Computed values

Q: What does WC give for Sn2RbCsBr6 (R32) (remark: doubtful: it includes the strain energy of another functional's geometry)?
A: The enthalpy of mixing ΔH_mix from the R-3c end members CsSnBr3 and RbSnBr3 is 0.953 meV atom⁻¹.